Computed values

wurtzite Al0.67Sc0.33N with 8.33% Ca and 8.33% Hf on the cation sublattice, cell and ions relaxed to zero stress, one Al24Sc16Hf4Ca4N48 SQS cell, single ferroelectric domain | HSE06 (remark: the same calculation in r2SCAN+rVV10 missed its lab check; functionals disagree widely) | piezoelectric constant d33,f of a clamped film (along c) 21.49 pm/V
gas-phase dissociative electron attachment e⁻ + PHMe2 → PHMe⁻ + CH3 | ωB97M-V//ωB97X-D3(BJ) (remark: not checked against measurements) | thermochemical threshold energy at 0 K 2.25 eV
non-crystalline In–Ga–Zn oxide with [In]:[Ga]:[Zn] = 5:1:6, O atom (bonded to 2 In and 2 Zn at 1.99 to 2.36 Å), no defects, quench #4 | LAK on r2SCAN geometries (remark: such values missed their lab check; a learned potential made the glass) | quadrupole coupling C_Q of ¹⁷O 3.03 MHz
pristine NiAl(110), C atom (bonded to 3 H and N; one of 6 alike) of intact adsorbed HfCp(NMe2)3, adsorbate coverage of 1.08 per nm² | RPBE ΔSCF on r2SCAN+rVV10 geometries (remark: not checked against measurements; the hole is probably overscreened in this small cell) | core-level C 1s binding-energy shift (relative to C bonded to 3 H and N in gaseous HfCp(NMe2)3, after adding the adsorbate-free surface's work function) -0.29 eV
SiClF/C54-TiSi2(111) (Si-terminated) | rev-vdW-DF2 | shortest bond from adsorbate Si to surface Ti 2.48 Å | shortest bond from adsorbate Si to surface Si 2.57 Å | F-Si bond length within the adsorbate 1.62 Å | Si-Cl bond length within the adsorbate 2.09 Å
amorphous Si3N4 surface with 4.3 NH2 nm⁻² and 4.3 NH nm⁻², reaction [C4H10O3Si]H* + HfCl4 → [C4H10O3Si]HfCl3* + HCl at a full inhibitor layer of butyltrihydroxysilane (bound by Si(nBu)(OH)3 + NH2* → SiC4H11O3* + NH3; 3.4 per nm²), 1.16 nm² supercell, gas pressure 10 Pa | transition-state theory on rev-vdW-DF2//r2SCAN+rVV10 (remark: not checked against measurements; from a constrained structure, not a true saddle; its edge-sharing tetrahedra may be unusually reactive; one patch of a glass that a learned potential made; the slab has a lower form; the top may be a constrained point on the way into the layer; with estimated vibrations) | log10 of the net rate per site in s⁻¹, ignoring competing reactions (150 °C) 1.9 | log10 of the net rate per site in s⁻¹, ignoring competing reactions (250 °C) 1.2 | log10 of the net rate per site in s⁻¹, ignoring competing reactions (350 °C) 0.7
pristine Mo(110), trimethylgallium adsorbed on a full inhibitor layer of (dimethylamino)trimethylsilane (bound by SiMe3(NMe2) → SiC5H14N* + ½ H2; 2.0 per nm²), simulation cell cross-section 1.54 nm² | optB88-vdW//r2SCAN+rVV10 (remark: not checked against measurements; it binds more strongly between the inhibitors) | molecular adsorption energy (negative if bound) -0.52 eV
TiSi (titanium monosilicide) (Pnma, orthorhombic), (101) face, outer planes as cut: TiSi/Si/Si/Si at depths of 0.0/0.4/1.2/1.5 Å, axes: 6.5 × 3.6 × 5.0 Å | rev-vdW-DF2 (remark: not checked against measurements) | surface energy (at mid-range chemical potentials) 1.9 J/m² | surface energy (Si-poor limit) 2.1 J/m² | surface energy (Si-rich limit) 1.8 J/m²
amorphous oxide of In and Zn in the atomic ratio 1:1, In atom (neighbours O at 2.14, 2.17, 2.25, 2.32 and 2.41 Å; H at 1.81 Å; nearest metal Zn at 3.06 Å; 1.81 Å from the defect) at an O vacancy holding two H (charge 0; as two H on metals; the missing O was bonded to 4 In; nearest metals In at 2.1 Å, In at 2.2 Å, In at 2.2 Å, In at 2.3 Å and Zn at 3.5 Å) | r2SCAN ΔSCF (remark: not checked against measurements; a learned potential made the glass) | core-level In 3d binding-energy shift (relative to its element's mean in the defect-free film) -0.09 eV
clean 2×1 surface of pseudomorphic Si0.75Ge0.25(001) with the Si in-plane lattice parameter (in-plane strain −1.0%), reaction Al (adatom) + Si (top layer) → Al (top layer) + Si (adatom) (an adatom's exchange into the top layer), periodic surface cell, 2.36 nm² | rev-vdW-DF2//r2SCAN+rVV10 (remark: not checked against measurements; one random arrangement of the alloy) | activation barrier 1.24 eV | reverse barrier 0.94 eV
reaction Hf(NH3)CpCl2* → Hf(NH3)CpCl* + Cl* on Hf/N-terminated HfN(100) | harmonic transition-state theory on optB88-vdW//rev-vdW-DF2 (remark: the same calculation in rev-vdW-DF2 missed its lab check on barriers; the program warned about an electronic state) | log10 of the forward rate constant in s⁻¹ (200 °C) 9.1 | log10 of the forward rate constant in s⁻¹ (300 °C) 9.8 | log10 of the forward rate constant in s⁻¹ (400 °C) 10.3 | log10 of the backward rate constant in s⁻¹ (300 °C, per site at unit coverages) 8.6
the Σ25 (534)[11-2] symmetric tilt grain boundary in bcc Nb | r2SCAN (remark: this method missed its lab check; may depend on the cell's size) | grain boundary energy 1.029 J/m² | excess volume per area 0.11 Å